Calculations on perovskite (SrZrO$_{3}$)_8 containing 1 Zr-site Ga and 1 O-site F (lowest-energy config. found, stress = 0, SG P1, pseudocubic a ≤ b ≤ c) with PBEsol (remark: not checked against measurements; includes local shifts around the defects) yield an average a-axis polar displacement of zirconium atoms of 0.001 angstrom, a polar displacement parallel to b averaged over zirconium sites of 0.006 angstrom and an average Zr polar off-centering along c of 0.023 angstrom.

With PBEsol, we obtain for Sr-site-substituted SrZrO$_{3}$ in the perovskite structure (1 Zn per 8 f.u.) (zero-stress geometry, space group Pm, pseudocubic axes labelled so that a ≤ b ≤ c) (remark: not checked against measurements; includes local shifts around the defects) an average a-axis polar displacement of zirconium atoms of 0.026 angstrom, a polar displacement parallel to b averaged over zirconium sites of 0.000 angstrom and an average Zr polar off-centering along c of 0.063 angstrom.

With PBEsol, we obtain for the 8-formula-unit perovskite SrZrO$_{3}$ cell containing 1 Ca in place of Zr and 1 vacant O site (lowest-energy config. found, stress = 0, SG P1, pseudocubic a ≤ b ≤ c) (remark: not checked against measurements; includes local shifts around the defects) an average a-axis polar displacement of zirconium atoms of 0.034 angstrom, a polar displacement parallel to b averaged over zirconium sites of 0.007 angstrom and an average Zr polar off-centering along c of 0.007 angstrom.

Calculations on perovskite (SrZrO$_{3}$)_8 containing 1 Zr-site Al and 1 O-site F (lowest-energy config. found, stress = 0, SG P1, pseudocubic a ≤ b ≤ c) with r²SCAN+rVV10 (remark: not checked against measurements; includes local shifts around the defects) yield an average a-axis polar displacement of zirconium atoms of 0.000 angstrom, a polar displacement parallel to b averaged over zirconium sites of 0.006 angstrom and an average Zr polar off-centering along c of 0.032 angstrom.

Calculations on the 8-formula-unit perovskite SrZrO$_{3}$ cell containing 1 N and 1 F in place of O atoms (lowest-energy config. found, stress = 0, SG P1, pseudocubic a ≤ b ≤ c) with LDA (remark: not checked against measurements; includes local shifts around the defects) yield an average a-axis polar displacement of zirconium atoms of 0.010 angstrom, a polar displacement parallel to b averaged over zirconium sites of 0.007 angstrom and an average Zr polar off-centering along c of 0.001 angstrom.